[r²SCAN and r²SCAN+rVV10] Ag1 Tb1 Te2 (P-42_1m): largest ωLO among the polar modes = 172 cm^-1
[HSE06 + spin-orbit coupling] Ag2 S5 Sr2 Zr1 (C2/m): undoped Seebeck coefficient at 600 K = -108 μV/K, undoped Seebeck coefficient at 900 K = -156 μV/K